crystal, symmetry, system, functional, result
tetragonal Ba2PbSnO6, P4/mmm, (001)-plane biaxial strain: -1.5%, PBEsol, mean atomic volume 14.6 Å³/atom
orthorhombic Co2CuNi, Cmmm, -, MACE-MPA-0 (machine-learned potential), B_0 200 GPa
trigonal AuInSn2, P-3m1, -, PBE, θ_D from the mean sound velocity 133.1 K
monoclinic WReS4, Pm, -, PBE+D3(BJ), calculated density 7.774 g/cm3; mean nearest-neighbor separation 2.399 angstrom; length of lattice vector a 5.640 angstrom; b 3.170 angstrom; c 11.98 angstrom; β angle of the conventional unit cell 96.54 deg